Computed values

Calculations on Pd diffusion along the Cu(111)/Si-terminated 3C-SiC(111) coincidence interface (13:9 lattice match, 13.9° rotation, strains of -1.4% and -1.4% in SiC) with RPBE (remark: the same calculation in r2SCAN missed its lab check; an idealized interface) yield a migration barrier of the pair of substitutional Pd and a vacancy on Cu sites (along [-101]) of 0.75 eV and a migration barrier of the pair of substitutional Pd and a vacancy on Cu sites (along [1-21]) of 0.75 eV.